LaSc2P3 in P-3m1
functional: DFT-r2SCAN
principal EFG component Vzz at the La site: -1.86 ×10²¹ V/m²
ηQ(La): 0.00
magnitude of CQ(La): 9.25 MHz
highest-frequency La NQR line: 1.98 MHz
principal EFG component Vzz at the Sc site: 0.12 ×10²¹ V/m²
ηQ(Sc): 0.00